- InTiIrO5 (space group P-1): PET-MAD, harmonic, on a structure that the potential relaxed and DFT didn't lowest Γ-point optical phonon frequency from a machine-learned potential (negative if imaginary) 105 cm⁻¹, ω_max(Γ) (MLIP, no LO-TO splitting) 736 cm⁻¹, phonon ω_min over cell-doubling q (ML potential, < 0 if imaginary) 57 cm⁻¹, most negative phonon frequency (MLIP, 0 if no imaginary modes) 0 cm⁻¹, phonon ω_max (MLIP) 771 cm⁻¹, average phonon frequency from a machine-learning interatomic potential 366 cm⁻¹
- MoGa2B (space group Cmcm): r²SCAN cell volume per atom 14.7 Å^3/atom